With PBE+D3(BJ), we obtain for an atomically thin sheet of ReLi₂Cl₆ (space group R3̄, rhombohedral) (layer count 2) an electron affinity χ of 5.32 eV.